First-principles data

We ran LDA on hexagonal CoAl6Ge2 (cobalt aluminum germanide) [P-62m] and found that its near-Fermi-level density of states (DOS, window half-width ≈ 0.2 eV) is 0.232 states/eV per atom.
We ran GGA-PBEsol on hexagonal intermetallic HfCuZn [P-62m] and found that its near-Fermi-level density of states (DOS, window half-width ≈ 0.2 eV) is 0.627 states/eV per atom, its VRH shear modulus G is 59.39 GPa, its Young's modulus (Voigt–Reuss–Hill average) is 156.3 GPa, its stiffness matrix element C11 is 215.1 GPa, its stiffness matrix element C12 is 81.46 GPa and its stiffness matrix element C13 is 129.7 GPa.
We ran rev-vdW-DF2 on tetragonal intermetallic Sc3Au2Cu(110) surface [P4/mmm] (d_slab = 11.7 Å) and found that its near-Fermi-level density of states (DOS, window half-width ≈ 0.2 eV) is 0.839 states/eV per atom.
We ran HSE on the (11-20) face of hexagonal ZrTa2NbN4 (zirconium tantalum niobium nitride) [P-6m2] (d_slab = 6.0 Å) and found that its near-Fermi-level density of states (DOS, window half-width ≈ 0.2 eV) is 0.376 states/eV per atom.
When the (100) face of tetragonal La4Sn2O (lanthanum tin oxide) [I4/mmm] (d_slab = 9.6 Å) is calculated with HSE, the near-Fermi-level density of states (DOS, window half-width ≈ 0.2 eV) is 0.910 states/eV per atom.
We ran WC on the (001) surface of PdAuCu3 [C2/c] (8.7 Å film) and found that its near-Fermi-level density of states (DOS, window half-width ≈ 0.2 eV) is 0.308 states/eV per atom.
When the (010) face of monoclinic NiCo2Se4 (nickel cobalt selenide) [C2/m] (d_slab = 7.1 Å) is calculated with LDA, the near-Fermi-level density of states (DOS, window half-width ≈ 0.2 eV) is 0.812 states/eV per atom.
When hexagonal intermetallic Mg3Y3Cu2Ga [P-62m] is calculated with GGA-PBEsol (remark: doubtful), the near-Fermi-level density of states (DOS, window half-width ≈ 0.2 eV) is 0.676 states/eV per atom.
We ran GGA-PBEsol on the (100) face of tetragonal Ag2CuSnSe4 (silver copper tin selenide) [I-42m] (d_slab = 8.5 Å) and found that its near-Fermi-level density of states (DOS, window half-width ≈ 0.2 eV) is 0.479 states/eV per atom.
When YScSe2 [P-3m1] is calculated with r²SCAN, the near-Fermi-level density of states (DOS, window half-width ≈ 0.2 eV) is 0.583 states/eV per atom and the Fermi-surface average of vF is 4.038 10⁵ m/s.
When cubic intermetallic TiMn2Al(110) surface [Fm-3m] (d_slab = 4.2 Å) is calculated with r²SCAN (remark: doubtful), the near-Fermi-level density of states (DOS, window half-width ≈ 0.2 eV) is 0.866 states/eV per atom, the spin polarisation near the Fermi level is -60.05 % and the max. atomic spin moment ms is 3.404 μ_B.
We ran r²SCAN on tetragonal intermetallic CaPd2In7(100) surface [I4/mmm] (d_slab = 6.9 Å) and found that its near-Fermi-level density of states (DOS, window half-width ≈ 0.2 eV) is 0.574 states/eV per atom.
We ran r²SCAN on tetragonal intermetallic Hf3Mn2Ag(110) surface [P4/mmm] (d_slab = 4.4 Å) and found that its near-Fermi-level density of states (DOS, window half-width ≈ 0.2 eV) is 1.010 states/eV per atom, its spin polarisation near the Fermi level is -15.55 % and its max. atomic spin moment ms is 2.716 μ_B.
When tetragonal intermetallic MoNi8(100) surface [I4/mmm] (d_slab = 7.4 Å) is calculated with HISS, the near-Fermi-level density of states (DOS, window half-width ≈ 0.2 eV) is 0.260 states/eV per atom, the spin polarisation near the Fermi level is -9.12 % and the max. atomic spin moment ms is 0.855 μ_B.
We ran r²SCAN on cubic intermetallic Fr3Bi(110) surface [Fm-3m] (d_slab = 9.9 Å) (remark: doubtful) and found that its near-Fermi-level density of states (DOS, window half-width ≈ 0.2 eV) is 0.725 states/eV per atom.
When Sr8Ag [I4/mmm] is calculated with HSE, the near-Fermi-level density of states (DOS, window half-width ≈ 0.2 eV) is 0.920 states/eV per atom.